First-principles data

Formula & Case & Functional & Remark & Result \\
\hline
amorphous SiC:H dielectric whose H atomic fraction is 42% (represented by Si$_{40}$C$_{44}$H$_{60}$) & reaction Si-H + H2S → Si-SH + H2 of one molecule with one Si-H bond, at one 1.5 Å bond picked for a low transition state, with the attacked Si bonded to 1 H and 3 C, and the leaving H to 1 Si, at the transition state & r2SCAN+rVV10 & the glass is a bond-switching model & imaginary-mode wavenumber with the rest of the host held rigid 605 cm^-1; interatomic distance from the attacked Si center to the leaving-group H 1.85 Å; Si(attacked)–S(molecule) distance 2.70 Å; distance d(S–H) between the molecule's S and the H being transferred 1.96 Å; H(leaving)–H(transferred) distance 0.85 Å \\
amorphous Si4O5N2 & reaction Si-N + HCl → Si-Cl + H-N of one molecule with one Si-N bond, at one 1.84 Å bond picked for a low product, with the attacked Si bonded to 3 O and 1 N, and the leaving N to 3 Si at angles of 110° and 142° to the bond, at the transition state & r2SCAN+rVV10 & a learned potential made the glass & imaginary-mode wavenumber with the rest of the host held rigid 223 cm^-1; interatomic distance from the attacked Si center to the leaving-group N 2.03 Å; Si(attacked)–Cl(molecule) distance 2.47 Å; distance d(Cl–H) between the molecule's Cl and the H being transferred 1.30 Å; d(N_leaving–H_transferred) 1.84 Å \\